Calculated properties

| compound | space group | method | result |
|---|---|---|---|
| BeCN2 | I-42d | r2SCAN | thermal expansion at 300 K (a) 10.4 ppm/K; thermal expansion at 300 K (b) 10.4 ppm/K; thermal expansion at 300 K (c) -3.2 ppm/K |
| moganite-type AlPO4 | P2/c | r2SCAN | mean phonon frequency (Al) 485 cm-1; mean phonon frequency (P) 666 cm-1; mean phonon frequency (O) 540 cm-1 |